Compound & Space group & Case & Functional & Remark & Result & experiment \\
\hline
1T-hafnium(IV) selenide & - & [11$\bar{2}$0]–[0001] shear strain: +4.5% & hybrid DFT (HSE06) & doubtful: the step to a band edge, which was taken from another method's bands, may not hold here & calculated band gap 0.94 eV & unstrained HfSe2 (CdI2 type, P-3m1): band gap = 1.13 eV (indirect, optical absorption) \\
MgZn2O3 & Imm2 & +1.6% biaxial strain in the (001) plane, other dimensions held & rigid-ion Morse (force field) & - & energy relative to the unstrained cell 5.252 meV/atom; mean in-plane stress, positive in tension 4.282 GPa & - \\
ordered Si$_{0.5}$Sn$_{0.5}$ & R3m, No. 160 & - & WC & doubtful: the gap is so narrow that the bands may be inverted & mean electron mass 0.12 m_e & - \\
Ir$_2$Au$_2$Ga$_3$Si$_3$ & Pm, No. 6 & using the Ir$_2$Au$_2$Ga$_3$Al$_3$ cell parameters & revPBE & - & calculated band gap 0.00 eV & - \\